Simulation summary

Formula & Symmetry & System & observed & Functional & Remark & Result \\
\hline
trigonal YCu$_3$P$_2$ & P$\bar{3}$m1, trigonal & - & - & optPBE-vdW & - & density of states within about 0.2 eV of the Fermi level 0.079 states/eV per atom \\
orthorhombic Ga$_6$N$_3$P$_2$As & C222, orthorhombic & Hg$_{\mathrm{Ga}}$ (site 2 of 2), 8.33% Hg substitution & - & HSE06 & - & calculated gap between filled and empty levels 0.430 eV; net spin moment of the cell 1 μB; largest spin moment on one atom 0.197 μB \\
Mg$_2$LaAs$_2$ & - & (10$\bar{1}$1) surface slab, ~10 Å thick, indexed on the ordered crystal's axes & - & r2SCAN-L & - & work function 4.37 eV \\
trigonal cesium bismuth bromide & P$\bar{3}$m1, trigonal & Te$_{\mathrm{Br}}$ (next to 2 Bi), on 1 of 18 sublattice sites & - & r2SCAN & - & lattice constant a 8.029 Å; lattice constant c 10.11 Å; mean distance from the doped site to its 2 nearest neighbours 3.130 Å; change in volume per atom 1.582 % \\
hexagonal Sc$_4$As$_3$Te & P6$_3$/mmc, hexagonal & Pb$_{\mathrm{As}}$ (site 1 of 2), on 1 of 18 sublattice sites & - & BEEF-vdW & doubtful: it includes the strain energy of another functional's geometry & substitution energy 2.70 eV \\
SrIr2Ge2 & I4/mmm & (100) surface, 4.2 Å film & - & r2SCAN+SOC & - & work function 4.17 eV \\
PdTeSe & P21/m & (010) surface, 5.9 Å film & - & HSE06 & doubtful: it includes the strain energy of another functional's geometry & surface energy 0.63 J/m² \\
tetragonal K$_4$InBr$_5$ & I4/m, tetragonal & - & - & MACE-MPA-0 (machine-learned potential) & - & energy of formation -1.68 eV per atom \\
hexagonal La$_2$PdSb$_2$ & P6$_3$mc, hexagonal & neutral Pd$_{\mathrm{i}}$, supercell size: 40 atoms & - & r2SCAN & - & density of states within about 0.4 eV of the Fermi level 0.190 states/eV per atom \\
trigonal In$_5$SbTe$_9$ & P31m, trigonal & - & - & r2SCAN+D3(BJ) & - & energy of formation -0.34 eV per atom \\
tetragonal SrPtGe$_3$ & I4mm, tetragonal & (100) slab, film 9.0 angstroms in thickness & bulk SrPtGe3 (BaNiSn3 type, I4mm): band gap = 0 eV (a metal, no gap) & r2SCAN & - & calculated band gap 0.00 eV \\
tetragonal UCuAs$_2$ & P4/nmm, tetragonal & - & - & r2SCAN & - & density of states within about 0.4 eV of the Fermi level 0.693 states/eV per atom; spin polarisation near the Fermi level 74.17 %; largest spin moment on one atom 2.287 μB \\
tetragonal CuAg$_2$InTiSe$_4$ & P$\bar{4}$2m, tetragonal & - & - & WC & - & mean electron mass 0.72 electron masses \\
Zr2Co2Au & P4/mbm & - & - & PBEsol & - & lattice constant a 6.887 Å; lattice constant c 3.293 Å \\
Ti2PtAgAl2 & P-6m2 & - & - & PET-OMat-S (machine-learned potential) & - & elastic constant C44 33.74 GPa; Poisson's ratio (Hill average) 0.326; longitudinal speed of sound in a polycrystal 4.999 km/s; transverse speed of sound in a polycrystal 2.539 km/s; elastic Debye temperature 336.5 K \\
orthorhombic CrMn$_2$C & Cmcm, orthorhombic & - & - & HSE06 & - & calculated band gap 0.00 eV \\
diaspore-type HGaO$_2$ & - & (010) slab, film 7.4 angstroms in thickness & - & r2SCAN & - & surface energy 1.46 J/m² \\
WMo3Fe8 & P3m1 & - & - & r2SCAN & - & lattice constant a 4.798 Å; lattice constant c 7.821 Å \\
tetragonal iridium monoboride & P4/nmm, tetragonal & - & - & HISS & - & density of states within about 0.2 eV of the Fermi level 0.220 states/eV per atom; mean Fermi velocity 7.136 10⁵ m/s \\
trigonal Zn$_6$S$_5$Se & P31m, trigonal & neutral V$_{\mathrm{S}}$ (site 2 of 2), supercell size: 36 atoms & - & HSE06 & - & calculated widest gap near the Fermi level 3.047 eV; calculated gap between filled and empty levels 3.047 eV \\
tetragonal Ba$_3$InSe$_4$Cl & I4/mcm, tetragonal & neutral V$_{\mathrm{Ba}}$ (9-fold site), supercell size: 36 atoms, reference: pure elements & - & r2SCAN & - & defect formation energy 6.91 eV \\
rhombohedral In$_2$Ga$_5$As$_6$Sb & R3m, rhombohedral & neutral Ga$_{\mathrm{In}}$ (next to 4 As), supercell size: 42 atoms, reference: pure elements & - & PBEsol & doubtful: it relaxed to a cell whose proportions differ from the given one's by over 8% & defect formation energy -0.35 eV \\
monoclinic Nb$_4$GeSe$_8$ & C2/m, monoclinic & ultrathin sheet, 1L & - & rVV10 & - & energy of formation -0.68 eV per atom \\
orthorhombic La$_2$CoPtGe$_4$ & Amm2, orthorhombic & - & - & r2SCAN & - & volume 20.2 Å³ per atom \\
rhombohedral NiAuSn$_6$ & R$\bar{3}$, rhombohedral & (10$\bar{1}$0) slab, film 5.5 angstroms in thickness & - & r2SCAN+rVV10 & - & surface energy 0.59 J/m² \\
orthorhombic Cs$_2$Li$_3$GaO$_4$ & Ibam, orthorhombic & Se$_{\mathrm{O}}$, on 1 of 16 sublattice sites & - & CAM-B3LYP & - & calculated widest gap near the Fermi level 7.758 eV; calculated gap between filled and empty levels 7.758 eV \\
cubic BaMnAl$_3$ & Pm$\bar{3}$m, cubic & neutral Ba$_{\mathrm{Al}}$, supercell size: 40 atoms & - & rMS-RPBEl & doubtful & density of states within about 0.4 eV of the Fermi level 0.382 states/eV per atom \\
trigonal ZrTiNb$_2$N$_4$ & P3m1, trigonal & - & - & r2SCAN & - & volume 10.7 Å³ per atom \\
ZrCd & P4/nmm & - & - & r2SCAN+rVV10 & - & density of states within about 0.4 eV of the Fermi level 0.669 states/eV per atom \\
tetragonal Rb$_5$Hg$_{19}$ & I4/m, tetragonal & neutral Hg$_{\mathrm{i}}$, Rb-rich case, periodic cell with 24 atoms & - & vdW-DF-C09 & doubtful: it includes the strain energy of another functional's geometry & defect formation energy 0.46 eV \\
Hf2Co12P7 & P-6 & neutral P vacancy (site 1 of 3), 42-atom cell & - & r2SCAN & - & mean outward shift of the defect site's first shell of neighbours -0.092 Å; largest shift of a host atom 0.099 Å \\
TaMoN & P4/nmm & - & - & optB88-vdW & - & density of states within about 0.4 eV of the Fermi level 0.292 states/eV per atom \\